Calculated properties

| compound | system | functional | remark | result |
|---|---|---|---|---|
| Cu2O(100) with 5.6 bridging OH per nm² (a model of copper's native oxide), carrying the product of Ru(C6H6)(chd) → C12H13Ru* + H* (by C-H scission, and then H2O leaves to the gas, taking the surface's OH with it) | H2 adsorbed, 1.43 nm² surface unit cell | r²SCAN+rVV10 | the precursor's own reaction is doubtful | d(H_ads–O_surf), shortest 2.51 Å; Bader net charge of the adsorbate 0.00 e |
| a-WO3 surface (4.1 OH nm⁻²) representing the native oxide of tungsten | bis(ethylcyclopentadienyl)ruthenium adsorbed on a full inhibitor layer of 3-hexyne (bound by hexyne + H* → C6H11*; 2.7 per nm²), 1.46 nm² surface unit cell | r²SCAN+rVV10 | one patch of a glass that a learned potential made | d(H_ads–O_surf), shortest 2.52 Å; precursor Ru height above the top non-hydrogen atom of the undisturbed layer 1.3 Å; Bader net charge of the adsorbate 0.02 e |
| model native oxide of Mo (amorphous MoO3, 4.1 OH per nm²) bearing O-MoF5* from O-H* + MoF6 → O-MoF5* + HF | H2 adsorbed, 1.46 nm² surface unit cell | r²SCAN+rVV10 | one patch of a glass that a learned potential made; the precursor's own reaction is doubtful | d(H_ads–O_surf), shortest 2.85 Å; Bader net charge of the adsorbate 0.01 e |
| H/O/TiN(111) with a full O layer on the next-layer N sites and an H:O ratio of 1:3, H sitting on O | bis(ethylbenzene)molybdenum adsorbed, 1.62 nm² surface unit cell | r²SCAN+rVV10 | - | d(H_ads–O_surf), shortest 2.11 Å; Bader net charge of the adsorbate 0.24 e |
| 4H-SiC(0001) with 1 ML of OH (one atop each surface Si) | (cyclopentadienyl)tris(dimethylamido)hafnium adsorbed, 0.98 nm² surface unit cell | r²SCAN+rVV10 | on the hexagonally stacked one of this polytype's two terraces | d(H_ads–O_surf), shortest 2.37 Å; Bader net charge of the adsorbate 0.03 e |